LaNiZnSi (R3m) was studied in HSE12+SOC, where its volume equals 19.0 Å³ per atom. CuCdGaS3 (Cm) (under biaxial strain of -3% in the (001) plane) was studied in PET-OMAD-S (machine-learned potential), where its energy relative to the unstrained cell equals 10.60 meV/atom and its mean in-plane stress, positive in tension equals -2.869 GPa.